| Crystal | Symmetry | Functional | Density [g/cc] | E_compound − E_competing phases [meV atom⁻¹] | Crystal binding energy relative to isolated atoms [eV/atom] | Total DOS at the Fermi energy [per eV per atom] |
|---|---|---|---|---|---|---|
| Hf2SnP | P63/mmc, #194 | r2SCAN | 10.27 | 55 | 5.73 | 0.71 |